Simulation summary

GaAlLu$_2$B$_8$ (0 1 0) [Amm2], 4.6 Å film | DFT-r2SCAN | surface energy γ 2.72 J m⁻²
MnMo [Cmmm] | DFT-PBEsol | density of electronic states g(E) within roughly 0.2 eV on either side of the Fermi level 1.022 states/eV per atom | mean Fermi velocity ⟨v$_F$⟩ 4.177 10⁵ m/s | spin polarization near the Fermi level 40.36 % | max. atomic spin moment m$_s$ 1.484 μB
platinum(IV) sulfide [P-3m1], 2D sheet, 2 layers | LDA (VWN) | hole eff. mass (directional harmonic avg.) 0.465 m_e
baddeleyite (zirconium dioxide), (0 0 1)-oriented surface, 5.3 Å film | DFT-PBE | EA 3.12 eV; vs measured: ZrO2 (phase not stated): electron affinity = 2.4 eV
Sn$_2$GeSiO$_8$ [I-4], neutral $\mathrm{V_{O}}$ (next to 1 Ge), 24-atom cell | HSE06@PBE | computed largest energy gap near the Fermi level 1.781 eV | computed occupied-unoccupied gap 1.781 eV
ZnCd$_2$MgS$_2$O$_2$ [Amm2], $\mathrm{Cl_{S}}$ (next to 2 Zn), 1 in 8 | DFT (LDA) (remark: doubtful: it includes the strain energy of another functional's geometry) | substitution energy E$_{sub}$ 0.28 eV
SnNbS$_3$Se [Cm], 2D sheet, 1 layer | r²SCAN+SOC | density of electronic states g(E) within roughly 0.2 eV on either side of the Fermi level 0.177 states/eV per atom
MoGeSi [I4mm], neutral $\mathrm{V_{Mo}}$, 27-atom cell, from the pure elements | AM05 (remark: doubtful: it includes the strain energy of another functional's geometry) | formation enthalpy 3.26 eV